When RbAgH2Cl4 [I222] is calculated with PBEsol+D3, the mean electron effective mass is 0.45 m_e.
We ran MN12-L on TlHBr2 [I4/mcm] and found that its mean electron effective mass is 0.32 m_e.
When Pb2MgS2Se [P-3m1] is calculated with LDA (VWN) (remark: doubtful: the gap is so narrow that the bands may be inverted), the mean electron effective mass is 0.25 m_e.
We ran DFT-r2SCAN on rhombohedral AlGaB$_{3}$N$_{5}$ [R3m, No. 160] and found that its mean electron effective mass is 0.44 m_e.
We ran mTASK on rhombohedral Cd$_{3}$Mg$_{2}$Se$_{3}$Te$_{2}$ [R3m, No. 160] and found that its mean electron effective mass is 0.20 m_e.
When monoclinic Al$_{4}$Te$_{3}$S [Cm, No. 8] is calculated with r2SCAN+D3(BJ) (remark: doubtful), the mean electron effective mass is 0.37 m_e.
We ran DFT-r2SCAN on triclinic Cs$_{2}$Sb$_{2}$SeTe$_{3}$ [P1, No. 1] and found that its mean electron effective mass is 0.71 m_e.
We ran mBJ on hexagonal HgMg$_{5}$O$_{6}$ [P$\bar{6}$m2, No. 187] and found that its mean electron effective mass is 0.34 m_e.
When monoclinic Al$_{2}$InSeS$_{2}$ [C2/m, No. 12] is calculated with rVV10, the mean electron effective mass is 0.33 m_e.
We ran HISS on trigonal YCaAgF$_{6}$ [P3, No. 143] and found that its mean electron effective mass is 0.70 m_e.
When tetragonal Cs$_{2}$SiClBr$_{5}$ [I4mm, No. 107] is calculated with DFT-r2SCAN, the mean electron effective mass is 0.53 m_e.
When In2B2O4SeS [Cm] is calculated with DFT-r2SCAN (remark: doubtful), the mean electron effective mass is 0.37 m_e.
We ran DFT-PBEsol on orthorhombic HfGeO$_{4}$ (hafnium germanate) [P2$_{1}$2$_{1}$2, No. 18] and found that its mean electron effective mass is 0.42 m_e.
We ran mTASK on trigonal Zn$_{2}$KCsP$_{2}$ [P$\bar{3}$m1, No. 164] and found that its mean electron effective mass is 0.51 m_e.
When orthorhombic YSbO$_{4}$ [Cmmm, No. 65] is calculated with LMBJ, the mean electron effective mass is 0.43 m_e.
We ran MS1 on Ca2AlNO2 [Cmc21] and found that its mean electron effective mass is 0.37 m_e.
When tetragonal GaLi$_{2}$F$_{5}$ [P4/mmm, No. 123] is calculated with DFT-r2SCAN, the mean electron effective mass is 0.65 m_e.
We ran DFT (LDA) on cubic PdHfGe [F$\bar{4}$3m, No. 216] and found that its mean electron effective mass is 0.64 m_e.
When monoclinic SnInTlHgBr$_{4}$ [Cm, No. 8] is calculated with HSEsol, the mean electron effective mass is 0.31 m_e.
We ran OFR2 on monoclinic CdBe$_{2}$Se$_{3}$ [Cc, No. 9] and found that its mean electron effective mass is 0.21 m_e.
We ran PBEsol+D3(BJ) on tetragonal Mg$_{4}$CsP$_{2}$As [P4/mmm, No. 123] and found that its mean electron effective mass is 0.32 m_e.
When Zn3Sc2O6 [R3m] is calculated with r2SCAN+rVV10, the mean electron effective mass is 0.35 m_e.
We ran DFT-r2SCAN on PbCaS2 [R-3m] and found that its mean electron effective mass is 0.30 m_e.
We ran DFT-PBEsol on tetragonal ZrHfSr$_{2}$O$_{6}$ [I4/m, No. 87] and found that its mean electron effective mass is 0.67 m_e.
We ran DFT (LDA) on monoclinic Bi$_{2}$AsP$_{5}$S$_{12}$ [Pm, No. 6] and found that its mean electron effective mass is 0.39 m_e.
We ran AK13 on monoclinic ZnCa$_{2}$O$_{3}$ [P2$_{1}$/m, No. 11] and found that its mean electron effective mass is 0.56 m_e.
We ran DFT-PBEsol on rhombohedral AlScBi$_{2}$O$_{6}$ [R$\bar{3}$, No. 148] and found that its mean electron effective mass is 0.52 m_e.
When rhombohedral AuScS$_{2}$ [R3m, No. 160] is calculated with EV93, the mean electron effective mass is 0.49 m_e.
When rhombohedral BiScLu$_{2}$O$_{6}$ [R3, No. 146] is calculated with DFT-PBEsol, the mean electron effective mass is 2.18 m_e.
We ran MN15-L on tetragonal Sn$_{2}$CaS$_{3}$ [I4/mmm, No. 139] (remark: doubtful: the gap is so narrow that the bands may be inverted) and found that its mean electron effective mass is 0.18 m_e.
We ran DFT-r2SCAN on cubic TiAg$_{3}$LiS$_{4}$ [P$\bar{4}$3m, No. 215] and found that its mean electron effective mass is 1.87 m_e.
We ran DFT (LDA) on chalcopyrite LiGaTe2 [I-42d] and found that its mean electron effective mass is 0.45 m_e.